Calculated properties

Calculations on Ba2CaTeO6 (space group I4/m) with DFT (PBE) (remark: doubtful) yield a mean distance to the nearest neighbour of 2.175 Å, a lattice constant c of 8.511 Å and a mean distance from the Te site to its 6 nearest neighbours of 1.957 Å. With PBE+D3(BJ), we obtain for Hf3V2S2Se8 (space group P3m1) (+2.4% [1-100] uniaxial strain, lateral dimensions fixed) a mean distance to the nearest neighbour of 2.567 Å, a shortest distance from V to its first shell of neighbours of 2.401 Å and a longest distance from V to its first shell of neighbours of 2.574 Å. With DFT (PBE), we obtain for MoFe2Al (space group I4/mmm) (-4.5% biaxial strain in the (001) plane, other dimensions held) a mean distance to the nearest neighbour of 2.466 Å, a shortest distance from Mo to its first shell of neighbours of 2.466 Å and a longest distance from Mo to its first shell of neighbours of 2.466 Å. With r²SCAN+D3(BJ), we obtain for realgar (AsS) (space group P2_1/c) ([010], [001] shear strain component = +1.8%) a mean distance to the nearest neighbour of 2.239 Å, a shortest distance from S to its first shell of neighbours of 2.237 Å and a longest distance from S to its first shell of neighbours of 2.254 Å. Calculations on RuCo (space group R-3m) ([11-20], [0001] shear strain component = +1.12%) with DFT (PBEsol) (remark: not the ground state) yield a mean distance to the nearest neighbour of 2.533 Å, a shortest distance from Ru to its first shell of neighbours of 2.533 Å and a longest distance from Ru to its first shell of neighbours of 2.581 Å. Calculations on ordered In0.75Ga0.25N (space group Pm) (under biaxial strain of +2% in the (001) plane, other dimensions fixed) with DFT (PBE) yield a mean distance to the nearest neighbour of 2.104 Å, a shortest distance from Ga to its first shell of neighbours of 2.004 Å and a longest distance from Ga to its first shell of neighbours of 2.095 Å. With DFT (PBE), we obtain for CdMnO2 (space group R3m) (fixed CdZnO2 cell) a mean distance to the nearest neighbour of 2.054 Å and a mean distance from the Mn site to its 4 nearest neighbours of 2.034 Å. With DFT (PBE), we obtain for an ultrathin sheet of Pd2TeSeS2 (under an in-plane biaxial strain of +2%) a mean distance to the nearest neighbour of 2.363 Å, a height between the outermost atoms of 1.493 Å, a shortest distance from Se to its first shell of neighbours of 2.309 Å and a longest distance from Se to its first shell of neighbours of 2.486 Å.